First-principles data

We ran DFT-LDA on lithium substituting for magnesium (Li$_{Mg}$) in MgCa$_3$O$_4$ (Pmmm, orthorhombic) (1 of 4 replaced) (remark: doubtful: it includes the strain energy of another functional's geometry) and found that its energy of substitution is 3.31 eV.
When mercury substituting for indium (Hg$_{In}$) in InZnLa (P6$_3$mc, hexagonal) (1 of 8 replaced) is calculated with DFT (PBEsol), the energy of substitution is 0.23 eV.
When Na substituting for Fe (next to 4 Fe and 4 Si) in Fe3Si (Fm-3m) (1 in 24) is calculated with r²SCAN-L (remark: doubtful: it includes the strain energy of another functional's geometry), the energy of substitution is 2.95 eV.
We ran DFT (r2SCAN) on Ge substituting for Sn in antiperovskite Ca3SnO (Pm-3m) (1 in 8) and found that its energy of substitution is 0.38 eV.
We ran PET-OMat-S (machine-learned potential) on silicon substituting for germanium (Si$_{Ge}$) in kesterite ZnCu$_2$GeS$_4$ (I$\bar{4}$, tetragonal) (1 of 4 replaced) and found that its energy of substitution is -0.76 eV.
When indium substituting for silicon (In$_{Si}$) in ZrHf$_2$SiC$_4$ (P3m1, trigonal) (1 of 4 replaced) is calculated with PET-OMat-S+D3(BJ) (machine-learned potential), the energy of substitution is 1.07 eV.
When Cl substituting for S (site 1 of 4) in Hf4S4Se3Te (P3m1) (1 in 12) is calculated with HSE06+D3(BJ), the energy of substitution is 0.39 eV.
We ran DFT (r2SCAN) on germanium substituting for gallium (Ge$_{Ga}$) in Ga$_2$AuSe$_4$ (P$\bar{4}$2m, tetragonal) (1 of 8 replaced) and found that its energy of substitution is 0.76 eV.